At the HSE06 ΔSCF on r2SCAN+rVV10 geometries level, a Zr atom (in C9H17N2Zr; bonded to 2 N and 5 C, and to Ge of the surface) of the adsorbed product of the step ZrCp(NMe2)3 → Zr(C5H5)(NMe2)2* + NMe2* on bare Ge(100), with buckled dimers (p(2×2)) (coverage 0.78 per nm²) (remark: not checked against measurements; the product may have lower forms; less sure, as electrons probably drifted into a level that the hole pulls down; less sure for a transition metal in a compound) shows a core-electron binding-energy shift, Zr 3d5/2, relative to Zr bonded to 3 N and 5 C in ZrCp(NMe2)3 gas of 0.01 eV.

According to r2SCAN ΔSCF on r2SCAN+rVV10 geometries, a surface Zr atom (bonded to 6 O, and to O of the adsorbate; 0.9 Å below the adsorbate-free surface's top heavy atom; one of 2 alike) beside intact adsorbed CoCp(CO)2 on clean monoclinic ZrO2(-111) surface (areal coverage of 0.75 per square nanometer) (remark: its lab check passed, but had no case like this; less sure, as electrons probably drifted into a level that the hole pulls down; less sure for a transition metal in a compound) has a Zr 3d5/2 chemical shift referenced to the substrate's own Zr 3d5/2 line of -0.02 eV and a final-state component of the Zr 3d5/2 CLS (referenced to the substrate line) of -0.01 eV.